DFT results

formula, space group, case, functional, result
CePdSb, P6_3/mmc, "(11-20)-oriented surface, 4.6 Å film", DFT (PBEsol), density of states within about 0.2 eV of the Fermi level 2.952 states/eV per atom; spin polarisation near the Fermi level 94.34 %; largest spin moment on one atom 0.836 μB
Sn2HgBi2, P-1, "(001)-oriented surface, 17.2 Å film", HSE06 hybrid DFT, density of states within about 0.2 eV of the Fermi level 0.392 states/eV per atom
RuIr3, R-3m, -, DFT (PBEsol), density of states within about 0.2 eV of the Fermi level 0.901 states/eV per atom; mean Fermi velocity 6.580 10⁵ m/s
Sc3PdGe3, C2/m, "(001)-oriented surface, 12.3 Å film", HISS, density of states within about 0.2 eV of the Fermi level 0.362 states/eV per atom
ScGaAl, Pnma, "(010)-oriented surface, 8.1 Å film", DFT (PBEsol), density of states within about 0.2 eV of the Fermi level 0.710 states/eV per atom
Sr2Ni2As2N, C2/m, "(010)-oriented surface, 5.9 Å film", DFT (PBEsol), density of states within about 0.2 eV of the Fermi level 0.672 states/eV per atom
ScPd4Ga2Al, R-3m, "(10-10) surface, 3.8 Å film", HSE06 hybrid DFT, density of states within about 0.2 eV of the Fermi level 0.359 states/eV per atom
Fe5CoNi4, P4/mmm, -, r2SCAN meta-GGA, density of states within about 0.2 eV of the Fermi level 0.645 states/eV per atom; spin polarisation near the Fermi level -59.83 %; largest spin moment on one atom 2.957 μB
Fe2Ni3Cu, P4/mmm, -, DFT-LDA, density of states within about 0.2 eV of the Fermi level 0.732 states/eV per atom; spin polarisation near the Fermi level -54.21 %; largest spin moment on one atom 2.743 μB
Ti2CoGa, P4/mmm, "(110) surface, 5.9 Å film", HSE06 hybrid DFT, density of states within about 0.2 eV of the Fermi level 0.548 states/eV per atom
Y2GaTe, R-3m, -, TM, density of states within about 0.2 eV of the Fermi level 0.385 states/eV per atom; mean Fermi velocity 5.544 10⁵ m/s
Pd8AuSn2, C2/m, "(110)-oriented surface, 7.8 Å film", r2SCAN+rVV10, density of states within about 0.2 eV of the Fermi level 0.435 states/eV per atom